Simulation summary

cubic germanium telluride (100) [Fm-3m, no. 225], 18.0 Å film / DFT-LDA / ionisation energy: 4.57 eV
Ge6SiC [P3m1], (11-20) surface, 3.8 Å film / DFT-LDA / ionisation energy: 4.62 eV